Simulation summary

Formula & System & Functional & Remark & Quadrupole coupling C_Q of ⁶⁷Zn [MHz] \\
\hline
amorphous multicomponent oxide with In, Ga and Zn cations in a mole ratio of 1:1:2 & Zn atom (bonded to 4 O; 3.92 Å from the defect) at interstitial H (charge -1; as a hydroxyl; nearest metals Zn at 2.3 Å, Zn at 2.4 Å, In at 2.5 Å, Zn at 2.8 Å and Zn at 3.1 Å) & HSE06 on r2SCAN geometries & such values missed their lab check; a learned potential made the glass; metals trap two of the electrons, and in HSE06 such forms are almost never as stable as charge +1; the sign means little, as η is near 1 & -17.7 \\